Calculated properties

Q: What does DFT-PBEsol give for the (100) surface plane of ordered Hf0.5Ti0.5O2 (Pmn21) (5.8 Å film)?
A: The ionization energy is 7.64 eV.

Task: estimate the DFT-PBEsol result for Na2PbO2 (P212121).
Answer: volume 16.7 Å³/atom

Q: What does DFT-PBE give for the (11-20) surface plane of LaCo2Ge (R-3m) (8.1 Å film)?
A: The density of states within about 0.2 eV of the Fermi level is 1.041 states/eV per atom.

Q: What does DFT-PBEsol give for a (110) slab of InSb (about 12 Å thick, with Bi for the outermost Sb)?
A: The ionization energy is 4.17 eV.

Q: What does DFT-PBEsol give for PbCdSeTe (R3m)?
A: The formation energy is -0.39 eV/atom.

Task: estimate the WC result for the (010) surface plane of ordered Ta0.5Nb0.5P (Pc) (4.7 Å film) (remark: doubtful: it includes the strain energy of another functional's geometry).
Answer: surface energy 2.34 J/m2

Q: What does DFT-PBE give for a neutral magnesium-site vacancy (V_Mg) in MgAlInTiN4 (P3m1) (32-atom cell, from the pure elements) (remark: doubtful: it includes the strain energy of another functional's geometry)?
A: The formation energy is 4.71 eV.

Q: What does r²SCAN+D3(BJ) give for alpha-Al2O3 (R-3c)?
A: The formation energy is -3.36 eV/atom.
Experiment gives it a formation enthalpy of -1675.7 kJ/mol (rhombohedral, 298 K).

Task: estimate the DFT-PBE result for a sheet of TiSnS4 (C2/m) (1 layer).
Answer: density of states within about 0.2 eV of the Fermi level 0.134 states/eV per atom

Q: What does hybrid DFT (HSE06) give for the (001) surface of SrCaSi (Pnma) (9.1 Å film)?
A: The electron affinity is 2.05 eV.

Q: What does PBE+D3(BJ) give for a neutral Te-on-Se antisite (site 3 of 5) in Pt3TeSe5 (Cm) (27-atom cell)?
A: The mean outward shift of the defect site's first shell of neighbours is 0.045 Å and the largest shift of a host atom is 0.057 Å.

Q: What does HSE03 give for a neutral Te vacancy (next to 3 Ge and 3 Sc) in Ge2Sc2Te5 (P-3m1) (36-atom cell)?
A: The calculated widest gap near the Fermi level is 0.663 eV and the calculated gap between filled and empty levels is 0.663 eV.

Q: What does DFT (LDA) give for bismuth at the tin position (Bi_Sn) (next to 3 Ge and 1 Si) in ordered Si0.5Ge0.25Sn0.25 (P3m1) (12.5% Bi)?
A: The density of states within about 0.4 eV of the Fermi level is 0.142 states/eV per atom.

Task: estimate the DFT (LDA) result for the (010) surface of Sn4GeS3Te2 (R3m) (4.2 Å film) (remark: doubtful: it includes the strain energy of another functional's geometry).
Answer: surface energy 0.29 J/m2

Q: What does r²SCAN+rVV10 give for GeSb2Se4 (R3m)?
A: The volume is 26.0 Å³/atom.

Task: estimate the PBE+D3(BJ) result for ordered BiSbSe1.5S1.5 (Cm).
Answer: formation energy -0.38 eV/atom

Q: What does LAK give for a two-dimensional structure of ordered MoSe0.25S1.25Te0.5 (remark: doubtful)?
A: The electron affinity is 4.07 eV.

Q: What does MACE-MPA-0 (machine-learned potential) give for Mg6ZnCdO8 (Cm)?
A: The bulk modulus is 111 GPa.

Q: What does DFT (LDA) give for the (11-20) surface plane of ScAlO3 (R3c) (10.2 Å film) (remark: doubtful: it includes the strain energy of another functional's geometry)?
A: The surface energy is 2.04 J/m2.

Task: estimate the rev-vdW-DF2 result for ordered MoS1.5Se0.5 (P21/m).
Answer: calculated smallest direct gap 1.329 eV

Task: estimate the DFT-PBE result for a neutral Ge-on-Se antisite in a sheet of GeSb2SeTe3 (28-atom cell) (remark: doubtful).
Answer: work function 5.08 eV

Q: What does DFT-PBE give for the (11-20) surface plane of MgPtO2 (R-3m) (8.9 Å film)?
A: The mean distance to the nearest neighbour is 1.957 Å, the distance between the film's outermost nuclei is 7.473 Å and the shortest distance between two atoms is 1.916 Å.

Task: estimate the DFT-PBEsol result for the (111) surface plane of Cs2HfCl6 (Fm-3m) (11.9 Å film).
Answer: surface energy 0.06 J/m2

Task: estimate the DFT-PBEsol result for the (010) surface plane of YSc5N6 (Cmmm) (13.6 Å film).
Answer: surface energy 1.48 J/m2

Q: What does PBE+D3(BJ) give for a two-dimensional structure of Bi3SbTe6 (Cm) (2 layers)?
A: The cleavage energy is 0.48 J/m2.

Q: What does RPBE give for Ga4AsN3 (P-43m)?
A: The energy of mixing from GaN and GaAs in the F-43m structure is 282 meV/atom.

Q: What does DFT-PBE give for ordered Al0.75Ga0.25N (Pm-3m) (remark: doubtful: it includes the strain energy of another functional's geometry)?
A: The energy of mixing from AlN and GaN in the Fm-3m structure is 30.49 meV/atom.

Task: estimate the DFT (LDA) result for a neutral cadmium-site vacancy (V_Cd) in zincblende CdO (32-atom cell).
Answer: net spin moment of the cell 1.996 μB and largest spin moment on one atom 0.301 μB

Q: What does DFT (r2SCAN) give for the (010) surface plane of PdNiGeSi (Pmn21) (11.5 Å film)?
A: The density of states within about 0.2 eV of the Fermi level is 0.495 states/eV per atom.

Q: What does PBE+D3(BJ) give for Sn2SiGe3 (Cm)?
A: The formation energy is 0.08 eV/atom.

Q: What does MACE-MPA-0 (machine-learned potential) give for a two-dimensional structure of SnHfPtSe6 (remark: doubtful: the cell and its end members may not have kept one structure)?
A: The energy of mixing from SnPt2Se6 and SnHf2Se6 as such sheets is 29.38 meV/atom.

Q: What does PET-MAD-S 1.6 (machine-learned potential) give for Ga2Al2As3Sb (R3m)?
A: The elastic constant C44 is 33.18 GPa.